Within r2SCAN meta-GGA, intermetallic Li3Rh2 (space group P63/mmc, hexagonal) (remark: the magnetic order is undecided) is found to have a magnetic moment of 0.0 μB per atom.
Within r²SCAN+rVV10, MgSnN2 (magnesium tin nitride) (space group I-42d, tetragonal) is found to have a magnetic moment of 0.0 μB per atom.